PrScSi [I4/mmm] | r²SCAN+rVV10 (remark: 4f moments left out) | magnetization M 0.3 Bohr magnetons per atom
SrIrIn2 [No. 63] | r²SCAN+rVV10 | magnetization M 0.0 Bohr magnetons per atom
SrCuSb [No. 194] | r²SCAN | magnetization M 0.0 Bohr magnetons per atom
Sc11Ta3O24 [No. 1] | r²SCAN | magnetization M 0.0 Bohr magnetons per atom
CdAlSbSe [I212121] | r²SCAN | magnetization M 0.0 Bohr magnetons per atom
La2Pd4GaGe3 [P4mm] | r²SCAN | magnetization M 0.0 Bohr magnetons per atom
LaHf3N4 [No. 194] | r²SCAN | magnetization M 0.0 Bohr magnetons per atom
Ba2CeMnO5 [No. 74] | r²SCAN+U | magnetization M 0.0 Bohr magnetons per atom
AgCuInGaTe4 [No. 82] | HSE06+D3 | magnetization M 0.0 Bohr magnetons per atom
CuBe4Al [F-43m] | r²SCAN | magnetization M 0.0 Bohr magnetons per atom
sodium gallate (NaGaO2) [No. 166] | HSE06 | magnetization M 0.0 Bohr magnetons per atom
Mn3WO6 [No. 148] | r²SCANh | magnetization M 0.0 Bohr magnetons per atom
Ba6IrO2 [C2/c] | r²SCAN | magnetization M 0.1 Bohr magnetons per atom
KAg15Ga16Se24S8 [No. 1] | HSE06 | magnetization M 0.0 Bohr magnetons per atom
MgSn2B2O8 [No. 2] | r²SCAN+rVV10 | magnetization M 0.0 Bohr magnetons per atom
Ba4Ag2O [No. 11] | r²SCAN | magnetization M 0.0 Bohr magnetons per atom
NaBr [P63/mmc] | r²SCAN | magnetization M 0.0 Bohr magnetons per atom
LiAgO [No. 139] | HSE06 | magnetization M 0.0 Bohr magnetons per atom
YSbSe3 [No. 160] | r²SCAN+D4 | magnetization M 0.0 Bohr magnetons per atom
GeSb3Te6 [No. 11] | r²SCAN+rVV10 | magnetization M 0.0 Bohr magnetons per atom
CrSbF10 [P21/c] | r²SCAN+U (remark: the magnetic order is undecided) | magnetization M 0.1 Bohr magnetons per atom
PbMg7Cd24Te32 [No. 42] | HSEsol | magnetization M 0.0 Bohr magnetons per atom
Ba24Ge7O36(CO4) [I-4m2] | r²SCANh | magnetization M 0.0 Bohr magnetons per atom
Cd8Sn4Ge4AsP15 [No. 1] | r²SCANh | magnetization M 0.0 Bohr magnetons per atom